Crystal & Symmetry & observed & Theory & Modulus of elasticity in shear [GPa] & Young's modulus (Y) [GPa] & Poisson ratio (ν) & Density [g/cm3] & Bulk modulus under hydrostatic loading [GPa] & A^U \\
\hline
Sc3ZnC2 & P63/mmc & - & r²SCAN & 16.9 & 47.4 & 0.40 & 3.91 & 72.5 & 59 \\
CrZn6 & Fm-3m & - & r²SCAN & 49.4 & 124 & 0.25 & 6.90 & 83.6 & 0.71 \\
Ta$_{3}$WMo & C2/m & - & r²SCAN & 78.7 & 212 & 0.35 & 16.1 & 236 & 0.49 \\
Ta$_{3}$Pd & Cmmm & - & r²SCAN & 59.0 & 162 & 0.37 & 15.8 & 207 & 1.1 \\
Na4Ti5O12 & C2/m & - & r²SCAN & 57.3 & 142 & 0.24 & 3.56 & 85.0 & 1.2 \\
MgAu$_{4}$Al$_{2}$ & P6$_{3}$/mmc & - & r²SCAN & 25.2 & 70.8 & 0.40 & 12.1 & 124 & 1.2 \\
MgNi$_{3}$Si$_{2}$ & P6$_{3}$/mmc & - & r²SCAN & 73.5 & 187 & 0.27 & 5.80 & 126 & 0.52 \\
La$_{2}$AgPdO$_{6}$ & P$\bar{1}$ & - & r²SCAN & 44.2 & 121 & 0.36 & 7.24 & 147 & 0.39 \\
Sc$_{2}$TiGa$_{9}$ & P4/mmm & - & r²SCAN & 35.1 & 93.0 & 0.33 & 6.46 & 88.7 & 0.36 \\
W$_{4}$Mo$_{4}$Cr & Fmmm & - & r²SCAN & 139 & 360 & 0.29 & 14.1 & 291 & 0.11 \\
Ni$_{5}$GeSb & P4/mmm & - & r²SCAN & 63.5 & 170 & 0.34 & 8.95 & 170 & 0.76 \\
LaPtAgSn$_{2}$ & P4/nmm & - & r²SCAN & 32.6 & 87.9 & 0.35 & 9.58 & 94.7 & 0.34 \\
BaCaPtO$_{3}$ & C2/m & - & r²SCAN & 52.3 & 135 & 0.30 & 7.54 & 104 & 1.5 \\
Rb$_{4}$PbO$_{4}$ & P$\bar{1}$ & - & r²SCAN & 11.9 & 31.7 & 0.34 & 4.83 & 31.5 & 0.69 \\
Ca$_{2}$LaAg$_{2}$Al$_{7}$ & R$\bar{3}$m & - & r²SCAN & 49.1 & 120 & 0.23 & 4.21 & 73.6 & 0.03 \\
LiPdH & P4/mmm & - & r²SCAN & 41.4 & 108 & 0.30 & 6.27 & 77.9 & 2.2 \\
Y$_{3}$Cu$_{4}$Si$_{4}$ & Immm & - & r²SCAN & 81.9 & 198 & 0.21 & 5.71 & 114 & 0.09 \\
Pd$_{8}$AuSe$_{2}$ & Cm & - & r²SCAN & 25.3 & 71.8 & 0.42 & 11.3 & 145 & 1.3 \\
MgCu2-type EuAl$_{2}$ & - & density = 5.098 g/cm³ (X-ray density) & r²SCAN & 48.2 & 114 & 0.19 & 5.26 & 60.7 & 0.00 \\
YSiO2N & Cmcm & - & r²SCAN & 74.3 & 189 & 0.27 & 4.18 & 130 & 0.70 \\
ScCoNiGa & F$\bar{4}$3m & - & r²SCAN & 76.4 & 193 & 0.26 & 7.14 & 137 & 0.30 \\
MgNi2TeO6 & P21/c & - & r²SCAN+U & 87.1 & 218 & 0.25 & 5.81 & 140 & 0.31 \\
Ti9C2N4 & P-3c1 & - & r²SCAN & 122 & 312 & 0.27 & 4.97 & 230 & 0.15 \\
Sr3Rh7Si2 & R-3m & - & r²SCAN & 49.2 & 129 & 0.32 & 7.99 & 117 & 0.34 \\